Calculated properties

- monoclinic La5S6 (C2/m): r2SCAN+rVV10 La 5d PDOS at E_F (states/eV/La atom) 0.78, La 4f PDOS at E_F (states/eV/La atom) 0.14, S 3p PDOS at E_F (states/eV/S atom) 0.062
- monoclinic SrGa2Bi2 (P2/m): r2SCAN+rVV10 Sr 4d PDOS at E_F (states/eV/Sr atom) 0.005, Ga 4s PDOS at E_F (states/eV/Ga atom) 0.002, Ga 4p PDOS at E_F (states/eV/Ga atom) 0.003, Bi 6s PDOS at E_F (states/eV/Bi atom) 0.001, Bi 6p PDOS at E_F (states/eV/Bi atom) 0.013